Computed values

Sc$_2$AuZn$_{16}$ (R3m) by DFT-r2SCAN → average Bader volume per Sc atom 12.8 Å^3, average Bader volume per Au atom 21.8 Å^3, average Bader volume per Zn atom 14.9 Å^3
C$_{16}$H$_{13}$N$_3$S (P$\bar{1}$) by r2SCAN+rVV10 → average Bader charge of C 0.14 e, average Bader charge of H 0.12 e, average Bader charge of N -1.30 e, average Bader charge of S 0.09 e
YSc$_2$Cu$_4$Ge$_2$Si$_2$ (Immm) by DFT-r2SCAN → resistivity–mean free path product along the worst axis 49.1 ×10⁻¹⁶ Ω m²
Mg2Cu6Sb5 (I4/mmm) by DFT-r2SCAN → average volume per atom 21 Å³ per atom
BaGaF$_5$ (P2$_1$2$_1$2$_1$) by DFT-r2SCAN → bulk elastic modulus 47 GPa
CdZnTeSe (R3m) by r2SCAN+rVV10 shifted to the HSE06 gap → refractive index at 589 nm (E ⊥ c) 2.76, real part of the refractive index for E ∥ c at 589 nm 2.95
C10H8N2OS2 (P-1) by r2SCAN+rVV10 shifted to the HSE06 gap → energy at which direct absorption first reaches 1 per micrometre 3.39 eV, computed onset energy in excess of the band gap E$_g$ 0.02 eV, energy at which direct absorption first reaches 10 per micrometre 3.43 eV, direct-transition absorption coefficient α(589 nm) 0.00 per μm, ideal solar cell efficiency for a 0.5 μm thick absorber with direct absorption only 1.7 %
Ti2Cr3Fe (R-3m) by DFT-r2SCAN → Ti 3d partial density of states at the Fermi level per eV per Ti atom 0.46, Cr 3d partial density of states at the Fermi level per eV per Cr atom 0.58, Fe 3d partial density of states at the Fermi level per eV per Fe atom 0.42